{"compound": "Al substituting for Co at the Σ9 (221)[1-10] symmetric tilt grain boundary in fluorite CoSi2", "system": "one solute atom per 1.27 nm²", "method": "PBEsol", "remark": "not checked against measurements", "lowest segregation energy, referenced to a substitutional site in bulk CoSi₂ (negative values favour segregation) [eV]": -0.87}